Simulation summary

According to r2SCAN with HSE06 band edges, crystalline Nb₃Ag deposited on HfO₂, interfacial oxygen 4.5 nm⁻² (remark: a learned potential made the glass; doubtful) has a hole barrier of 3.945 eV.
At the r2SCAN+rVV10 level, NbIr₃(100) (Pm3̄m) on a Cu₂CdSnS₄(001) (I4̄2m) substrate shows a shortest distance across of 2.39 Å and an interface dipole of -0.05 eV.